At the r²SCAN+rVV10 level, Mg(ClO$_{4}$)$_{2}$·2H$_{2}$O (C2/m, No. 12) shows a magnetic moment per atom of 0.00 μB/atom.

At the GGA-PBEsol level, HfGeTe (P4/nmm, No. 129) shows a magnetic moment per atom of 0.00 μB/atom.

At the r²SCAN+rVV10 level, CsTi$_{2}$OTe$_{2}$ (P4/mmm, No. 123) shows a magnetic moment per atom of 0.00 μB/atom.

According to r²SCAN+U, CaV$_{5}$O$_{7}$ (P2$_{1}$, No. 4) has a magnetic moment per atom of 0.00 μB/atom.

According to r²SCAN+U, Ba2La4CuPtO10 (Cmmm) (remark: the magnetic order is undecided) has a magnetic moment per atom of 0.06 μB/atom.

According to r²SCAN+rVV10, Sc$_{8}$As$_{4}$Se$_{3}$ (C2/m, No. 12) has a magnetic moment per atom of 0.00 μB/atom.

At the r²SCAN+rVV10 level, BaAg2S2 (P-3m1) shows a magnetic moment per atom of 0.00 μB/atom.

At the r²SCAN level, Hg2CdTe3 (Cc) shows a magnetic moment per atom of 0.00 μB/atom.

At the r²SCAN level, CeSiO4 (I41/amd) shows a magnetic moment per atom of 0.00 μB/atom.

According to r²SCAN+rVV10, NdTa$_{2}$O$_{6}$F (Imma, No. 74) (remark: 4f moments left out) has a magnetic moment per atom of 0.00 μB/atom.

According to r²SCAN, Cu$_{16}$Fe$_{7}$ScSn$_{8}$Se$_{32}$ (I-42m, No. 121) (remark: the magnetic order is undecided) has a magnetic moment per atom of 0.06 μB/atom.

According to r²SCAN, CaBe2Ge2-type CeNi$_{2}$As$_{2}$ has a magnetic moment per atom of 0.00 μB/atom.

According to r²SCAN, Mg$_{2}$Mn$_{3}$O$_{8}$ (C2/m, No. 12) has a magnetic moment per atom of 0.00 μB/atom.

At the r²SCAN level, HoPt$_{7}$ (Fm-3m, No. 225) (remark: 4f moments left out) shows a magnetic moment per atom of 0.00 μB/atom.

At the r²SCAN+rVV10 level, ordered Hf$_{0.75}$Zr$_{2.25}$O (R32, No. 155) shows a magnetic moment per atom of 0.00 μB/atom.

At the r²SCAN level, Ba$_{4}$PtO$_{6}$ (R-3c, No. 167) shows a magnetic moment per atom of 0.00 μB/atom.

At the r²SCAN level, tantalum dihydride (TaH$_{2}$) (Fm-3m, No. 225) shows a magnetic moment per atom of 0.00 μB/atom.

According to GGA-PBEsol, TiCrAs (P-62m) has a magnetic moment per atom of 0.00 μB/atom.

At the GGA-PBEsol level, GaSn2Bi (I-42d) shows a magnetic moment per atom of 0.00 μB/atom.

At the r²SCAN+rVV10 level, Y$_{7}$ScO$_{12}$ (C2/c, No. 15) shows a magnetic moment per atom of 0.00 μB/atom.

At the r²SCAN level, Cu$_{2}$MgIn$_{2}$S$_{5}$ (Cm, No. 8) shows a magnetic moment per atom of 0.00 μB/atom.

At the r²SCAN+rVV10 level, TcSn₇Ag₃₂Se₃₂ (No. 8) (remark: the magnetic order is undecided) shows a magnetic moment per atom of 0.00 μB/atom.

According to r²SCAN, Y4Ag3In (R-3m) has a magnetic moment per atom of 0.00 μB/atom.

At the r²SCAN+rVV10 level, Cu16Cd7Sn8WTe16S16 (Cm) shows a magnetic moment per atom of 0.00 μB/atom.